First-principles data

compound, space group, functional, result
BaAgB3S6, Cc, r²SCAN, stiffness matrix element C46 2.5 GPa
C10H8ClN3O2, P-1, r2SCAN+rVV10, stiffness matrix element C11 13.2 GPa; stiffness matrix element C12 6.0 GPa; stiffness matrix element C13 8.4 GPa; stiffness matrix element C22 25.0 GPa; stiffness matrix element C23 8.8 GPa; stiffness matrix element C33 18.9 GPa